Computed values

formula & symmetry & system & functional & remark & CBM effective mass [mₑ] \\
\hline
yttrium aluminum gallium nitride YAl2GaN4 & I4/mmm & - & r2SCAN & - & 0.23 \\
Cd1 Ge1 Mg1 O6 Zr1 & R3 & - & r2SCAN & - & 0.38 \\
O4 Si1 Sn1 & Pc & under biaxial strain of -2% in the (001) plane & TPSS & - & 0.63 \\
SnGeO2 & P21/m & - & LDA & doubtful & 0.53 \\
magnesium zinc cadmium selenide Mg3Zn2Cd3Se8 & Pm & - & LDA & - & 0.11 \\
barium strontium zirconium oxide Ba3SrZr2O8 & Amm2 & uniaxial [001] strain of -1.5% & PBEsol & doubtful & 0.52 \\
barium tin oxide Ba5SnO6 & - & nanosheet & r2SCAN & - & 1.03 \\
Sr4ZrO6 & R-3c & - & PBEsol & doubtful & 1.49 \\